Q: What does r²SCAN give for orthorhombic Sc2Cu3Al5 (Cmc21)?
A: The phonon-limited resistivity at 300 K is 29.0 μΩ cm.

Q: What does r²SCAN+rVV10 give for RbNaNb2Se4 (R3m)?
A: The density is 5.79 g/cm³, the energy above competing phases is 32 meV/atom and the cohesive energy is 4.47 eV/atom.

Task: estimate the r²SCAN result for trigonal LiSr4Mg7ON7 (P3m1).
Answer: shear modulus 73 GPa and Young's modulus 176 GPa

Q: What does r²SCAN give for YAgO2 (P63/mmc)?
A: The mean linear thermal expansion at 300 K in the full quasi-harmonic approximation by r2SCAN is 3.8 10⁻⁶/K, the share of the positive part of the expansion at 300 K that modes with a negative Grüneisen parameter cancel, by r2SCAN is 36 %, the lowest thermal expansion in any direction at 300 K by r2SCAN is 1.9 10⁻⁶/K and the highest thermal expansion in any direction at 300 K by r2SCAN is 4.6 10⁻⁶/K.

Task: estimate the r²SCAN+DMFT at 600 K with no U on the anions result for tetragonal Sc4NbN5 (I4/m) (double counting: following, bands: r2scan, kelvin: 600, wavelength: 633).
Answer: paramagnet's gap in DMFT's optics 0.0 eV, reflectance at 633 nm by DMFT 29 %, absorption coefficient at 633 nm by DMFT 27.7 per μm, weight of the conductivity under 0.5 eV by DMFT, as a share of the bands' 97 %, solar absorptance of a metal's flat surface by DMFT 51 % and daylight transmittance of a 10 nm film by DMFT 72 %

Q: What does HSE give for rhombohedral BePtO3 (R-3c)?
A: The calculated band gap is 2.57 eV.

Q: What does r²SCAN+U give for rhombohedral Bi7Mo7O30 (R3)?
A: The volume is 13.6 Å³/atom.

Q: What does r²SCAN give for rhombohedral B2P2O7F2 (R-3)?
A: The shear modulus is 26 GPa and the Young's modulus is 62 GPa.